Simulation summary

Ti3Pt (Pm-3n), Ag substituting for Pt, 1 in 8; PET-OMat-S (machine-learned potential); energy of substitution: 2.82 eV